Simulation summary

| Compound | Space group | Case | Theory | Remark | Result |
|---|---|---|---|---|---|
| diamond cubic Si | Fd-3m | Pt on Si's site next to Te on Si's site, charge +1, spin 1/2, about Cs symmetry, nucleus: Si with 4 Si at 2.35 to 2.37 Å, 3.88 Å from the atom with the most spin, mean of 2 alike | HSE06 | - | N↑ − N↓ in the atom's Voronoi cell 0.043 electrons; spin-up minus spin-down s occupation in the atom's PAW sphere 0.004 electrons; p-projected spin magnetization within the atom's PAW sphere 0.014 electrons; d-orbital spin population in the atom's PAW sphere 0.002 electrons |
| shorted capacitor of wurtzite Al0.67Sc0.33N (0001) on Mo(110) and under Ru(0001) | - | 8 cation planes thick, ordered alloy with zigzag chains of the rarer cation, bcc Mo and hcp Ru strained to fit the film, abrupt single-domain model, at the top electrode | PBEsol with a finer k-mesh on r²SCAN+rVV10 geometries | the same calculation in r2SCAN+rVV10 missed its lab check; includes any change in the interface's bonding | change in electron Schottky barrier height on polarization reversal (P away from minus toward the electrode) -0.07 eV |
| clean Ni(111) single-crystal surface | - | ordered monolayer of the carboxylic acid C7HF5O2 (R-COOH → RCOO* + ½ H2, R = pentafluorophenyl), molecular coverage 2.75 nm⁻², 1 per periodic cell | BEEF-vdW on rev-vdW-DF2 geometries | this kind of calculation missed its lab check; such changes were mostly too negative | coating-induced work function change 0.35 eV |
| α-Al2O3 | R-3c | As on Al's site, net spin 0 μB at charge 0 and 1 μB at charge -1 | HSE06 | - | (0/-) charge transition level above the VBM 6.05 eV; (0/-) charge transition level below the CBM 2.06 eV |
| uncovered (110) face of molybdenum | - | band of the umbrella of CH3 bonded to C (the higher in wavenumber of 2 such; 2 modes per cell) at the reacting site after the step Ru(dmbd)(CO)3 → Ru(dmbd)(CO)2* + CO* (dmbd = 2,3-dimethylbutadiene), A_cell = 1.1 nm² | rev-vdW-DF2 | such values missed their lab check in r2SCAN+rVV10; the product may have lower forms | harmonic freq. (intensity-weighted avg.) 1360 1/cm |
| transition state of the gas-phase protolysis Ir(Me-amd)(CO)2 + HCOOH → Ir(HCOO)(CO)2 + HMe-amd | - | singlet path; HMe-amd: N,N'-dimethylacetamidine, Me-amd: N,N'-dimethylacetamidinate | ωB97X-D3(BJ) | - | breaking Ir–N bond length 2.14 Å; order of the breaking iridium-nitrogen bond from Mayer analysis 0.77; breaking H–O bond length 1.46 Å; order of the breaking hydrogen-oxygen bond from Mayer analysis 0.32; interatomic distance R(Ir-O) of the incipient bond 2.44 Å; Ir–O Mayer bond order (forming bond) 0.18 |
| bare Ta(110) | - | ordered monolayer of the thiol C11H24OS (R-SH → RS* + ½ H2, R = 11-hydroxyundecyl), 4.35 molecules per nm², 1 per cell | optB88-vdW on rev-vdW-DF2 geometries | this kind of calculation missed its lab check; such changes were mostly too negative; noisy by about 0.05 eV; its size may be too small, as electrons may leak into the layer | coating-induced work function change -3.19 eV |
| α-cristobalite SiO2(101) surface with 4.9 single silanol groups per nm² | - | band of the Zr-Cl stretch of Cl bonded to Zr (one mode per cell) at the reacting site after the step Hf-O-H* + ZrCl4 → Hf-O-ZrCl3* + HCl (earlier: HfCl4 binds at O-H and loses Cl as HCl, then H2O replaces the grafted group's Cl with OH, releasing HCl (three times)), A_cell = 1.6 nm² | PBEsol | not checked against measurements; the product may have lower forms; less sure, as it couples to atoms that were held | infrared intensity per cell for polarization perpendicular to the surface 0.5 km/mol |
| β-Si3N4(0001) surface terminated with 6.0 NH2 and 6.0 NH per nm² | - | band of the antisymmetric C-H stretch of CH3 bonded to O (4 modes per cell) at the reacting site after the step N-H* + SiPh(OMe)3 → N-SiPh(OMe)2* + MeOH, A_cell = 1.5 nm² | r²SCAN+rVV10 | such values missed their lab check in r2SCAN+rVV10; the product may have lower forms | harmonic freq. (intensity-weighted avg.) 3068 1/cm; anharmonic frequency (Morse estimate) 2937 1/cm; harmonic wavenumber with deuterium substituted for hydrogen 2276 1/cm |
| Pd(001)/P4mm-PbZr0.5Ti0.5O3(001)/Pd(001) junction in short circuit | - | film of 17 cation planes with PbO ends, ordered alloy supercell, fcc Pd electrodes strained to match it, single polarization domain | HSE06 band edges on the r²SCAN+rVV10 line-up | this method missed its lab check; an interface reacted | conduction-band offset from the electrode Fermi level (P away from the interface) 2.05 eV; conduction-band offset from the electrode Fermi level (P toward the interface) 2.29 eV; hole barrier height for polarization directed away from the interface 1.48 eV; Schottky barrier for holes Φ_Bp (P toward the contact) 1.23 eV |
| aqueous cleavage of the Si-P bond of SiF3-PH2 (a cluster model of phosphorus-doped silicon) by HF | - | microsolvated by 3 extra waters, 1 mol/L etchant, associative route | DLPNO-CCSD(T)/CBS//B3LYP-D4 plus ωB97M-V/SMD solvation | this method missed its lab check | Δ‡G at 25 °C (greatest increase from the reactants or any preceding local minimum) 43.6 kJ/mol; log10 k (Eyring, per bond, k in s⁻¹, 25 °C, 1 M etchant) 5.2 |
| bare (110)-oriented surface of rutile-structured TiO2 | - | surface O atom (bonded to 2 Ti, and to Si of the adsorbate; 0.1 Å above the adsorbate-free surface's top heavy atom) beside reacted SiMe3Cl (split into C3H9Si (on O) and Cl (on Ti)), adsorbed at a surface density of 0.87 × 10¹⁴ per cm² | r²SCAN ΔSCF on r²SCAN+rVV10 geometries | its lab check passed, but had no case like this; other products may be lower | O 1s binding energy (referenced to the vacuum level of the adsorbate-free surface, calibrated to one measured line) 536.43 eV; E_B(O 1s) − E_B(substrate O 1s) 0.37 eV; O 1s XPS shift due to initial-state effects, measured from the substrate's own peak -0.29 eV; final-state (screening) contribution to the O 1s binding energy shift from the substrate line 0.66 eV |
| a-InGaZnO (In:Ga:Zn = 2:1:3) | - | Zn atom (bonded to 4 O; 3.60 Å from the defect) at an O vacancy holding one H (charge -1; as H on metal; the missing O was bonded to 3 In and 1 Zn; nearest metals In at 2.0 Å, Zn at 2.4 Å, In at 2.4 Å, In at 2.5 Å and Zn at 2.9 Å) | HSE06 on r²SCAN geometries | such values missed their lab check; a learned potential made the glass; metals trap two of the electrons, and in HSE06 such forms are almost never as stable as charge +1; includes a lasting rearrangement of the glass; the sign means little, as η is near 1 | ⁶⁷Zn quadrupole coupling C_Q (eQV_zz/h) -18.7 MHz |
| H3PO4-mediated Si–N bond cleavage in the SiF3-N(SiH3)2 cluster model of SiN_x in water | - | no further explicit solvent waters, etchant at 1 M, associative pathway | ωB97M-V/SMD//B3LYP-D4 | this method missed its lab check | G(reactant complex) − G(separated reactants) at 25 °C 28.6 kJ/mol; ΔG of TS1 for Si-O bond formation at 25 °C with respect to the separate reactants 29.8 kJ/mol; ΔG for forming the first intermediate, an adduct, from the separate reactants at 25 °C 22.4 kJ/mol; Gibbs free energy change from the isolated reactants to the second transition state (hydrogen transfer) at 25 °C 44.2 kJ/mol; Gibbs free energy of the second intermediate (adduct) relative to the separated reactants at 25 °C 13.7 kJ/mol; Gibbs free energy change from the isolated reactants to transition state 3 (silicon–nitrogen bond scission) at 25 °C 25.7 kJ/mol |
| w-AlN | - | (V(N)–Sc(Al)) defect complex, charge +2, spin 1/2, about Cs symmetry, nucleus: Al with 3 N at 1.82 to 1.84 Å, 3.25 Å from the atom with the most spin, mean of 2 alike | PBEsol on HSE06 geometries | - | ²⁷Al quadrupolar coupling constant 22.6 MHz; N↑ − N↓ in the atom's Voronoi cell 0.201 electrons |
| a-InZnO (In:Zn = 5:1) | - | In atom (neighbours O at 2.07, 2.08, 2.12, 2.19 and 2.28 Å; nearest metal In at 3.18 Å; 2.79 Å from the defect) at interstitial H (charge +1; as a hydroxyl; nearest metals In at 2.4 Å, In at 2.6 Å, Zn at 2.8 Å, In at 2.8 Å and In at 2.8 Å) | HSE06 ΔSCF on r²SCAN geometries | not checked against measurements; a learned potential made the glass; without the cell's charged background, about 0.2 eV higher per unit of positive charge | ΔE_B(In 3d) with respect to the pristine-film In average 0.38 eV |
| metal-ferroelectric-metal stack of (111)-oriented Pca2_1 Hf0.5Zr0.5O2 and Ir(111) electrodes at zero bias | - | 6 cation planes thick, ordered alloy, fcc Ir strained to fit the film, abrupt single-domain model, polarization counted from cubic fluorite, polarized from bottom to top, with one O vacancy just under cation plane 2 from the bottom (by its place in the cubic fluorite), on a site that is fourfold in the bulk, one per 45 Å², neutral cell | LDA on r²SCAN+rVV10 geometries | not checked against measurements; includes a local reversal of the film's polarization | uncorrected energy cost of creating a vacancy, taking O2 at 0 K as the reference state 4.43 eV |
| interstitial O near the interface of amorphous Al2O3 on amorphous InGaZn4O7 | - | 6.7 Å into the amorphous InGaZn4O7 from interface 1, bonded to 2 O at charge +2, bonded to 1 Ga + 1 In + 2 Zn at charge -2, Fermi level at the VBM of amorphous InGaZn4O7, against O2 molecules | r2SCAN | one site in one model; not checked against measurements | defect formation energy E_f for q = +2 0.67 eV; defect formation energy E_f for q = +1 0.51 eV; defect formation energy E_f for q = 0 0.59 eV; defect formation energy E_f for q = -1 1.39 eV; defect formation energy E_f for q = -2 1.70 eV |
| cluster of 2 Nb atoms on a MoSe2 monolayer | - | unreacted with the surface | PBEsol | the same calculation in r2SCAN+rVV10 missed its lab check; rests on an intact structure that is metastable against reacting with the surface | heaped or upright minus flat-lying energy difference 1.00 eV |
| a-GaZnO (Ga:Zn = 1:1) | - | Zn atom (with a share of the trapped electrons; neighbours O at 1.95, 1.98 and 2.08 Å; nearest metal Ga at 2.37 Å; 4.7 Å from the defect) at an O vacancy holding one H (charge -1; as H on metal; the missing O was bonded to 1 Ga and 2 Zn; nearest metals Zn at 1.5 Å, Zn at 2.1 Å, Ga at 2.7 Å, Ga at 2.9 Å and Ga at 3.4 Å) | HSE06 ΔSCF on r²SCAN geometries | not checked against measurements; a learned potential made the glass; metals trap two of the electrons; without the cell's charged background, about 0.2 eV higher per unit of positive charge | ΔE_B(Zn 2p) with respect to the pristine-film Zn average -0.68 eV |
| reaction SiH2I2* → SiH2I* + I* on Si-terminated MnP-type RhSi(011) (axes b < a < c) precovered with 4.4 CH2CHCH2 per nm² | - | lateral cell area: 1.58 nm² | harmonic transition-state theory on optB88-vdW//rev-vdW-DF2 | the same calculation in rev-vdW-DF2 missed its lab check on clean surfaces' barriers; the layer rearranges into a higher form than its reference, and a lower one may exist; a lower path may have been missed; the saddle is mainly another motion than the bond's breaking | log10 of the forward rate constant in s⁻¹ at 200 °C -11.3; log10 of the forward rate constant in s⁻¹ at 300 °C -7.2; log10 of the forward rate constant in s⁻¹ at 400 °C -4.3; common logarithm of the rate constant of the back reaction in s⁻¹ per site, at 300 °C and unit coverages -6.8; log10(reaction probability per collision from the gas) at 300 °C, site blocking by the layer ignored -18.9 |
| beta-Ga2O3 | C2/m, #12 | (V(O)–S(O)) defect complex, at O sites with 3 Ga neighbors (average 1.91 Å) and 4 Ga neighbors (average 2.01 Å), spin moment 1 μB in the +3 charge state and 0 μB in the +2 charge state | DD-r²SCAN | one charge is never the lowest (negative U); the same atoms are lower as another defect; the pair isn't bound at some charges; the host also self-traps holes; such values missed their lab check | E_opt (vertical), hole photoionization to the valence band from charge +3 2.54 eV |
| aqueous Sc-N scission with HF2⁻ as the etching species (Sc(OH)F(H2O)-NHSc(OH)2(H2O) cluster for ScN) | - | microsolvated by 3 extra waters, 1 mol/L etchant, metal binds the entering ligand first | r²SCAN-D4/SMD//B3LYP-D4 | this method missed its lab check; the metal has fewer neighbors than in many solids, so may react far more easily than its film; the metal may hold too few waters; ωB97M-V's barriers on metals are below measured ones; forms with a further bridge, which can be much lower, were left out | Δ‡G at 25 °C (greatest increase from the reactants or any preceding local minimum) 38.6 kJ/mol; log10 k (Eyring, per bond, k in s⁻¹, 25 °C, 1 M etchant) 6.0 |
| GaInO4Zn | P2/m, #10 | (Li(Zn)–Ga(Zn)) defect complex, Ga and Zn arranged in rows, defect charge +1, total spin 1/2, approximate point group C1 | PBEsol on HSE06 geometries | - | total net spin on gallium atoms -0.01 electrons; total net spin on indium atoms 0.00 electrons; total net spin on lithium atoms 0.00 electrons; total net spin on oxygen atoms 0.97 electrons; total net spin on zinc atoms 0.05 electrons |